Computed values

Task: estimate the HSE06 result for Na_i in tetragonal Zn2SnO4 [P4122] (using elemental reference phases for the atomic chemical potentials) (remark: a lower state may be missing; not checked against measurements).
Answer: formation energy with the Fermi level at midgap -0.63 eV, thermodynamically stable charge state at E_F = E_VBM + E_g/2 1 e and formation energy in the +1 charge state with the Fermi level at the valence band maximum -2.29 eV

Q: What does r2SCAN on r2SCAN+rVV10 geometries give for a Si atom (bonded to 3 H and N; one of 3 alike) of intact adsorbed trisilylamine on amorphous Al2O3 with 7.2 F per nm² (coverage 0.90 per nm²) (remark: one small patch, and a learned potential made the glass; the surface is metastable, as it has a lower form)?
A: The Bader effective charge of silicon in the ground state is 2.72 e, the Q_Bader of Si (final state, incl. core-hole charge) is 1.96 e, the increase in the adsorbate's Bader electron population with the core hole (an overestimate of the charge transfer) is 0.10 and the peak-to-peak variation of the initial-state silicon 2p3/2 shift among like atoms is 0.19 eV.

Task: estimate the r²SCAN result for an O atom (bonded to 2 In, 1 Ga and 1 Zn; 3.07 Å from the defect) at interstitial H (charge +1; as a hydroxyl; nearest metals In at 2.5 Å, Ga at 2.6 Å, Ga at 2.7 Å, Zn at 2.7 Å and In at 3.0 Å) in amorphous InGaZnO4 (remark: such values missed their lab check; a learned potential made the glass; the sign means little, as η is near 1).
Answer: ¹⁷O QCC (C_Q) -1.85 MHz and asymmetry η_Q of the quadrupole coupling tensor 0.99

Q: What does HSE06 give for a nearest-neighbor B_C–B_C pair in 3C-SiC (energetically preferred configuration in each charge state) (remark: it may have changed its form; not checked against measurements)?
A: The charge transition level ε(+1/0) relative to the VBM at -2% biaxial strain in the (001) plane, most favorable defect orientation is 0.111 eV.

Q: What does rev-vdW-DF2 give for SiH2CH3* → CH3* + SiH2* on Si-terminated RhSi(011) (MnP type, lattice parameters b < a < c)?
A: The TS C···Si distance (bond cleavage) is 2.27 angstrom, the transition-state imaginary-mode wavenumber with immobile slab atoms, sign dropped is 218 cm⁻¹, the net adsorbate charge at the transition state from Bader analysis is 0.07 e and the change in forward activation energy on including zero-point energy is -0.05 eV.

Q: What does ωB97X-D3(BJ) give for gaseous Hf(OOSi(OSiH3)3)I3?
A: The electric dipole magnitude is 4.92 D.

Q: What does r2SCAN-D4//PBE0-D3(BJ) give for the gas-phase reaction BH2Ph → BH + C6H6 (remark: not checked against measurements; the program warned about an electronic state)?
A: The heat of reaction at 298 K (ΔH, negative if exothermic) is 401.5 kJ/mol.

Q: What does r2SCAN-D4//ωB97X-D3(BJ) give for the gas-phase dissociative electron attachment e⁻ + CCl4 → CCl3 + Cl⁻ (remark: not checked against measurements)?
A: The thermochemical threshold at 0 K is -0.87 eV.

Q: What does transition-state theory on optB88-vdW//r2SCAN+rVV10 give for the reaction aniline → NHPh* + H* (by N-H scission) on bare Ru(0001) (1.01 nm² cell, gas at 10 Pa) (remark: r2SCAN+rVV10 missed its lab check on sticking probabilities; assumes that the H is carried off; with estimated vibrations)?
A: The log10 of the net turnover frequency in s⁻¹ at 150 °C, neglecting competing reactions is 4.0, the log10 of the net turnover frequency in s⁻¹ at 250 °C, neglecting competing reactions is 4.4, the log10 of the net turnover frequency in s⁻¹ at 350 °C, neglecting competing reactions is 4.3 and the log10 of the net turnover frequency in s⁻¹ at 450 °C, neglecting competing reactions is 4.3.

Q: What does ωB97M-V/C-PCM//B3LYP-D4 give for the aqueous cleavage of the Si-O bond of Si(CH2Cl)(OH)2-OSiH3 (a cluster model of a low-k film or a silane's monolayer) by F⁻ (explicit solvation by 3 further H2O, 1 mol dm⁻³ etchant, by an associative mechanism) (remark: this method missed its lab check)?
A: The ΔG of the reactant complex vs. separated reactants (25 °C) is 6.8 kJ/mol, the Gibbs free energy of the first transition state (Si-F bond formation) relative to the separated reactants at 25 °C is 36.5 kJ/mol, the relative Gibbs energy of the intermediate adduct (25 °C, separated reactants taken as zero) is 23.0 kJ/mol, the Gibbs energy of the Si–O cleavage transition state (TS2) at 25 °C measured from the reactants at infinite separation is 56.0 kJ/mol and the Gibbs free energy of the product complex relative to the separated reactants at 25 °C is 27.4 kJ/mol.

Q: What does r2SCAN+rVV10//rev-vdW-DF2 give for the reaction AlCpCl2* → AlCpCl* + Cl* on Al-terminated RuAl(100) (remark: this method puts whole depositions too far uphill)?
A: The reaction energy with each species adsorbed separately is 0.54 eV.

Q: What does LAK on r2SCAN geometries give for an O atom (bonded to 2 In and 1 Ga; 3.81 Å from the defect) at an O vacancy holding one H (charge +1; as H on metal; the missing O was bonded to 3 In; nearest metals In at 1.9 Å, In at 2.2 Å, In at 2.8 Å, In at 3.3 Å and In at 3.6 Å) in amorphous phase of In-Ga-Zn-O with 10:1:1 cation stoichiometry (remark: such values missed their lab check; a learned potential made the glass)?
A: The ¹⁷O QCC (C_Q) is 4.49 MHz.